First-principles data

At the DFT (PBEsol) level, the KRbS(110) surface (Pnma, no. 62) (film thickness 10.6 Å) shows an electron affinity of 1.3 eV.

According to TM, the (101) surface of KGaPo2 (I4/mcm) (11.0 Å film) has an electron affinity of 3.4 eV.

According to TASK, the (110) surface of SbPS4 (C2221) (10.9 Å film) (remark: doubtful: the cells may differ in a second way, such as a distortion that only some of them made, so their differences needn't come from the stated change) has an electron affinity of 3.6 eV.

At the DFT (r2SCAN) level, the (001) surface of MgAgCl3 (P21/m) (17.7 Å film) shows an electron affinity of 3.6 eV.

According to vdW-DF, the YBO₂Se(100) surface (Cmc2₁, no. 36) (film thickness 8.4 Å) has an electron affinity of 2.5 eV.

According to hybrid DFT (HSE06), the (010) surface plane of SrWO₄ (strontium tungsten oxide) (P2/c, no. 13) (film thickness 11.6 Å) has an electron affinity of 2.6 eV.

According to HSEsol, the (010) surface of ZnO (Pbca) (9.6 Å film) has an electron affinity of 4.1 eV. In the lab, ZnO (P63mc) shows an electron affinity of 4.3 eV (quoted as conduction band energy).

According to DFT (PBEsol), a substitutional Te impurity at the Br site (Te_Br) in a sheet of RhBr₃ (rhodium tribromide) (1/24 substitution) (remark: doubtful) has an electron affinity of 5.3 eV.

At the r2SCAN+rVV10 level, a sheet of NiPSe3 (C2/m) (2 layers) (remark: not the ground state) shows an electron affinity of 4.7 eV.

At the r2SCAN+rVV10 level, a freestanding sheet of SrO₄Cl₂ (Ccce, no. 68) (thickness of 2 layers) shows an electron affinity of 1.6 eV.

According to r2SCAN+D3(BJ), a freestanding sheet of Hf₃S₄SeTe (Cm, no. 8) (thickness of 2 layers) (remark: doubtful) has an electron affinity of 5.0 eV.

At the DFT (PBEsol) level, the Ag₂SiTe₃(010) surface (P2₁/c, no. 14) (film thickness 10.9 Å) shows an electron affinity of 4.1 eV.